With r2SCAN+rVV10, we obtain for a Ga dangling bond (backed by three N) near the interface of SiO2 on the polar faces of GaN (0.7 Å into the GaN from interface 1, the Ga face, (0001), of GaN against SiO2, total charge 0, reaction: among the atoms of Ga-F + H2O, a step that breaks Ga-O, Ga-F and O-H and forms Ga-O, Ga-O and F-H) (remark: one path at one site in one model; an end point may not be fully relaxed; may include a change elsewhere in the stack; not checked against measurements) a ΔEIS relative to a lone neutral passivated DB and H2O gas of -1.78 eV.
With HISS, we obtain for a Si dangling bond (backed by two O and one Si) near the interface of SiO2 on Si0.75Ge0.25(110) strained to Si (1.4 Å into the amorphous SiO2 from interface 1, total charge 0, reaction: Si-F + H2O → Si-OH + HF) (remark: one path at one site in one model; an end point may not be fully relaxed; the path dips below its start; the reactants have a lower arrangement; not checked against measurements) a ΔEIS relative to a lone neutral passivated DB and H2O gas of 0.77 eV.
With RPBE, we obtain for a Si dangling bond (three C back bonds) near the interface of SiO2 with the polar faces of 4H-SiC (0.8 Å into the 4H-SiC from interface 1, the Si face, (0001), of 4H-SiC against SiO2, total charge 0, reaction: Si-F + H2O → Si-OH + HF) (remark: one path at one site in one model; not checked against measurements) a ΔEIS relative to a lone neutral passivated DB and H2O gas of 0.36 eV, a transition state (TS) energy with the non-interacting neutral passivated defect and H2O gas molecule as the reference of 2.91 eV and an EFS relative to isolated neutral passivated site + H2O(g) of 0.71 eV.
Calculations on a Ge dangling bond backed by two Si and one Ge near the interface of SiO2 on relaxed Si0.5Ge0.5(001) (0.5 Å into the Si0.5Ge0.5 from interface 2, total charge 0, reaction: Ge-H + H2O → Ge-OH + H2) with HSE (remark: one path at one site in one model; not checked against measurements) yield a ΔEIS relative to a lone neutral passivated DB and H2O gas of -0.04 eV and a transition state (TS) energy with the non-interacting neutral passivated defect and H2O gas molecule as the reference of 2.20 eV.
With RPBE, we obtain for a Ge dangling bond (backed by three Ge) near the interface of Al2O3 on Ge(001) (0.7 Å into the Ge from interface 1, the upper (001) face of Ge against Al2O3, total charge 0, reaction: Ge-H + H2O → Ge-OH + H2) (remark: one path at one site in one model; an end point may not be fully relaxed; the path dips below its start; not checked against measurements) a ΔEIS relative to a lone neutral passivated DB and H2O gas of 0.99 eV.